{"formula": "Pt diffusion along the Σ5 (310)[001] symmetric tilt grain boundary in fcc Rh", "xc": "GGA-PBEsol", "remark": "the same calculation in r2SCAN missed its lab check; may depend on the cell's width", "Arrhenius activation energy for diffusion along [001], including any point-defect formation term [eV]": 1.68, "minimum activation energy over directions, referenced to bulk diffusion [eV]": -2.29, "activation energy of the triple product sδD_gb minus that of bulk diffusion (easiest direction) [eV]": -2.49}